hydroxylated monoclinic HfO2(-111), with 2.3 terminal OH and 2.3 bridging OH per nm², after adsorbing 3.1 HF per nm², 1.31 nm² cell | r2SCAN+rVV10 | valence band edge of the top half of the slab, referenced to the vacuum level -7.19 eV | LUMO energy of the top half of the slab with respect to the vacuum level -2.14 eV
initially bare Si0.5Ge0.5(100), with buckled dimers (p(2×2)), after adsorbing 1.6 HF per nm², 1.23 nm² cell | r2SCAN+rVV10 (remark: one random arrangement of the alloy; this method missed its lab check on level shifts) | valence band edge of the top half of the slab, referenced to the vacuum level -5.54 eV | LUMO energy of the top half of the slab with respect to the vacuum level -5.00 eV